{"formula": "Cd5ZnS3Se3", "sg": "P3m1", "case": "-1% biaxial strain in the (0001) plane", "xc": "r2SCAN", "E_strain [meV/atom]": 1.766, "average of the two in-plane principal stresses (tension taken as positive) [GPa]": -0.921}
{"formula": "SnHf3O8", "sg": "P3m1", "case": "+1% biaxial strain in the (0001) plane", "xc": "CHGNet 0.3.0+D3(BJ) (machine-learned potential)", "E_strain [meV/atom]": 1.142, "average of the two in-plane principal stresses (tension taken as positive) [GPa]": 0.583}
{"formula": "SnGeSi6", "sg": "P-42m", "case": "+2.25% uniaxial strain along [110]", "xc": "PBE", "E_strain [meV/atom]": 4.526, "uniaxial normal stress (compression negative) [GPa]": 2.857}
{"formula": "TiN", "case": "+0.8% strain applied along the [001] axis", "xc": "MEAM (force field)", "E_strain [meV/atom]": 1.119, "uniaxial normal stress (compression negative) [GPa]": 4.648}
{"formula": "InCuGa2O4", "sg": "P-6m2", "case": "(10-10) plane strained biaxially by +1.6%", "xc": "r2SCAN", "E_strain [meV/atom]": 6.509, "average of the two in-plane principal stresses (tension taken as positive) [GPa]": 5.666}
{"formula": "ordered Ba0.5Sr0.25Ca0.25TiO3", "sg": "I4/mmm", "case": "(110) plane strained biaxially by -3%", "xc": "rigid-ion Morse (force field)", "E_strain [meV/atom]": 25.91, "average of the two in-plane principal stresses (tension taken as positive) [GPa]": -11.79}
{"formula": "ordered Ge0.5Si0.5N", "sg": "R3m", "case": "(0001) plane strained biaxially by +2%", "xc": "PBE+D3(BJ)", "E_strain [meV/atom]": 13.20, "average of the two in-plane principal stresses (tension taken as positive) [GPa]": 7.762}
{"formula": "ordered AlP0.5Sb0.375As0.125", "sg": "R3m", "case": "(0001) plane strained biaxially by -4.5%", "xc": "PET-OMAD-S (machine-learned potential)", "E_strain [meV/atom]": 42.84, "average of the two in-plane principal stresses (tension taken as positive) [GPa]": -6.669}
{"formula": "PbGa2O4", "sg": "Cc", "case": "(001) plane strained biaxially by +1.5%", "xc": "PET-OMat-S (machine-learned potential)", "E_strain [meV/atom]": 2.762, "average of the two in-plane principal stresses (tension taken as positive) [GPa]": 1.829}
{"formula": "In4AsN3", "sg": "P-43m", "case": "+0.75% strain applied along the [111] axis", "xc": "PET-MAD-S 1.6 (machine-learned potential)", "E_strain [meV/atom]": 0.484, "uniaxial normal stress (compression negative) [GPa]": 1.110}
{"formula": "MgSnAs2", "sg": "R3m", "case": "+1.5% uniaxial strain along [11-20]", "xc": "PBE", "E_strain [meV/atom]": 1.276, "uniaxial normal stress (compression negative) [GPa]": 0.758}
{"formula": "ordered In0.5Ga0.5N", "sg": "P-4m2", "case": "(001) plane strained biaxially by +1%", "xc": "LDA", "E_strain [meV/atom]": 1.578, "average of the two in-plane principal stresses (tension taken as positive) [GPa]": 1.901}
{"formula": "Sr4Bi3", "sg": "I-43d", "case": "+1.2% shear, axes [110] and [001]", "xc": "PET-OMAD-S (machine-learned potential)", "E_strain [meV/atom]": 0.179, "shearing stress [GPa]": 0.134}
{"formula": "Co2RhNiP2", "sg": "P-62m", "case": "-1% strain applied along the [0001] axis", "xc": "MACE-MPA-0 (machine-learned potential)", "E_strain [meV/atom]": 0.427, "uniaxial normal stress (compression negative) [GPa]": -1.140}
{"formula": "In4AlGa3P6As2", "sg": "Pm", "case": "-1.6% biaxial strain in the (001) plane", "xc": "GFN1-xTB (tight binding)", "E_strain [meV/atom]": 4.784, "average of the two in-plane principal stresses (tension taken as positive) [GPa]": -2.016}
{"formula": "ordered Sn0.5Si0.5S0.5Se1.5", "case": "ultrathin sheet, biaxial strain ε_∥ = +2.4%", "xc": "r2SCAN", "E_strain [meV/atom]": 13.51, "mean in-plane 2D stress (positive = tensile) [N/m]": 2.285}
{"formula": "GeSi2", "sg": "C2/m", "case": "+1.2% strain applied along the [100] axis", "xc": "optB86b-vdW", "E_strain [meV/atom]": 1.461, "uniaxial normal stress (compression negative) [GPa]": 1.860}
{"formula": "HfPt3Se8", "case": "ultrathin sheet, biaxial strain ε_∥ = +0.8%", "xc": "PET-OMat-S (machine-learned potential)", "E_strain [meV/atom]": 1.103, "mean in-plane 2D stress (positive = tensile) [N/m]": 0.552}
{"formula": "LuBi2O4Cl", "sg": "P4/mmm", "case": "(001) plane strained biaxially by -1.5%", "xc": "PBE", "E_strain [meV/atom]": 6.231, "average of the two in-plane principal stresses (tension taken as positive) [GPa]": -3.812}
{"formula": "SrHf7", "sg": "Pmm2", "case": "(001) plane strained biaxially by +2.25%", "xc": "SevenNet-0 (machine-learned potential)", "remark": "doubtful: it relaxed to a cell whose proportions differ from the given one's by over 8%", "E_strain [meV/atom]": 6.029, "average of the two in-plane principal stresses (tension taken as positive) [GPa]": 1.795}
{"formula": "Sn2Sb2Se5", "sg": "Cm", "case": "-3% uniaxial deformation along [100], cell otherwise fixed", "xc": "LDA", "E_strain [meV/atom]": 6.534, "uniaxial normal stress (compression negative) [GPa]": -2.717}
{"formula": "ordered LiTa0.5Nb0.5O3", "sg": "R-3", "case": "-2% strain applied along the [1-100] axis", "xc": "SevenNet-0 (machine-learned potential)", "E_strain [meV/atom]": 2.541, "uniaxial normal stress (compression negative) [GPa]": -3.726}
{"formula": "beta-SnSe", "case": "-3% strain applied along the [100] axis", "xc": "rev-vdW-DF2", "E_strain [meV/atom]": 4.618, "uniaxial normal stress (compression negative) [GPa]": -1.812}
{"formula": "ordered Ta0.25Nb0.75P", "sg": "C2", "case": "(010) plane strained biaxially by -3%", "xc": "PET-OMAD-S (machine-learned potential)", "E_strain [meV/atom]": 30.13, "average of the two in-plane principal stresses (tension taken as positive) [GPa]": -10.39}
{"formula": "Co4NiSi10", "sg": "I4/mmm", "case": "(110) plane strained biaxially by -3%", "xc": "PBEsol", "E_strain [meV/atom]": 15.95, "average of the two in-plane principal stresses (tension taken as positive) [GPa]": -6.904}
{"formula": "Ta3VO8", "sg": "P2/m", "case": "+2% equibiaxial strain in (001), other strain components zero", "xc": "r2SCAN", "remark": "doubtful", "E_strain [meV/atom]": 10.18}
{"formula": "chalcopyrite MgSiN2", "sg": "I-42d", "case": "-1.2% biaxial strain in the (001) plane", "xc": "r²SCAN+D4", "E_strain [meV/atom]": 1.834, "average of the two in-plane principal stresses (tension taken as positive) [GPa]": -2.276}
{"formula": "La2Mn3Ir3Ge4", "sg": "P2/m", "case": "(001) plane strained biaxially by -1.5%", "xc": "PBEsol", "remark": "doubtful", "E_strain [meV/atom]": 6.720}
{"formula": "Ge2SiN4", "sg": "Cc", "case": "-4.5% biaxial strain in the (010) plane, other dimensions held", "xc": "SevenNet-0 (machine-learned potential)", "E_strain [meV/atom]": 71.43, "average of the two in-plane principal stresses (tension taken as positive) [GPa]": -24.85}
{"formula": "ordered PtGe0.5Si0.5", "sg": "Pmn2_1", "case": "(010) plane strained biaxially by +1%", "xc": "r²SCAN+SOC", "remark": "doubtful: it includes the strain energy of another functional's geometry", "E_strain [meV/atom]": 0.898}
{"formula": "AlAs", "case": "+2.4% uniaxial deformation along [001], cell otherwise fixed", "xc": "CHGNet 0.3.0 (machine-learned potential)", "E_strain [meV/atom]": 2.840, "uniaxial normal stress (compression negative) [GPa]": 1.670}
{"formula": "Ta3Nb4N7", "sg": "I4/mmm", "case": "(001) plane strained biaxially by -3%", "xc": "MACE-MPA-0 (machine-learned potential)", "E_strain [meV/atom]": 32.83, "average of the two in-plane principal stresses (tension taken as positive) [GPa]": -16.74}